| Formula | Case | Method | Remark | Result |
|---|---|---|---|---|
| freestanding TiO2 thin film with (110) surfaces and 4 cation layers derived from the orthorhombic α-PbO2-type structure (Pbcn) | indexed on a 4.5 × 5.5 × 4.9 Å cell, with 3 H2O taken up on each face per 35 Å² cell | PBEsol on r²SCAN+rVV10 geometries | not checked against measurements; these methods wrongly put other TiO2 phases below rutile | excess energy over bulk rutile (space group P42/mnm) and isolated H2O at 0 K -146.0 meV per cation; total energy of the uncleaved crystal relative to that of bulk rutile (space group P42/mnm) -23.0 meV per cation |
| amorphous InGaZnO_x (In/Ga/Zn molar ratio 2/3/1) | Ga atom (bonded to 4 O; to 5 O without the defect; 3.70 Å from the defect) at interstitial H (charge -1; as a hydroxyl; nearest metals Ga at 2.3 Å, Zn at 2.5 Å, Zn at 2.8 Å, Ga at 2.9 Å and In at 2.9 Å) | DFT (r2SCAN) | such values missed their lab check; a learned potential made the glass; it may ionize in a larger cell; metals trap two of the electrons, and in HSE06 such forms are almost never as stable as charge +1 | nuclear quadrupole coupling constant C_Q of ⁷¹Ga -24.6 MHz; electric field gradient asymmetry parameter 0.78 |
| Te at the coincidence interface of Cu(111) with Ru(0001) | most stable site, one solute atom per 0.72 nm², matched at 13:12 surface cells, rotated by 16.1°, Ru strained by -2.7% and -2.7% | DFT (r2SCAN) | an idealized interface, with no sites tried inside the Ru | distance between the tellurium solute and its closest copper neighbor 2.52 Å; distance between the tellurium solute and its closest ruthenium neighbor 2.60 Å; q_Bader of the Te solute -0.06 e; Voronoi cell volume of the Te solute 13.6 Å³ |
| the second transition state in the aqueous cleavage of the Sc-N bond of ScF2(H2O)-NHSc(OH)2(H2O) (a cluster model of ScN) by H2O2 (keeping its O-O bond) | 3 further explicit waters, etchant at 1 mol/L, a path on which the metal first binds the new group; at this point: Sc-N breaks and H transfer | ωB97M-V/SMD//B3LYP-D4 | - | Wiberg bond index of the Sc–N bond to the leaving group 0.13; net atomic charge of the scandium centre from intrinsic atomic orbitals 1.47 e; IAO partial charge of the leaving nitrogen atom -0.99 e |